With vdW-DF2, we obtain for F2 on W(110) with one threefold-hollow O per two surface W atoms in a (2×1) arrangement (coverage 0.88 per nm², reacted: split into 2 × F (on W), 1 F-F bond opened) a shortest bond length between an F atom of the adsorbate and an W atom of the surface of 2.17 angstrom.